Computed values

carbon bisulfide (CS₂) (space group Cmce, orthorhombic), at 4 GPa by HSE06+D3(BJ) → theoretical smallest direct gap 3.034 eV, shear modulus (Hill average) 9.11 GPa, Young's modulus (Hill average) 24.54 GPa, Poisson's ratio (Hill average) 0.346
Cr2FePt9 (space group P4/mmm) by r2SCAN → lattice constant a 3.891 Å, lattice constant c 11.70 Å, density 17.95 g/cm³, mean distance to the nearest neighbour 2.739 Å
Cs3MnCl5 (space group I4/mcm) by LDA → largest spin moment on one atom 4.265 μB
Cu₃CaSiGe₃O₁₂ (space group R3̄, rhombohedral) by rSCAN (remark: doubtful: it includes the strain energy of another functional's geometry) → energy of formation -1.84 eV per atom